DFT results

We ran r2SCAN+rVV10 on 2H-chromium diselenide (-2% (0001) biaxial strain) and found that its energy relative to the unstrained cell is 10.69 meV/atom and its mean in-plane stress, positive in tension is -4.611 GPa.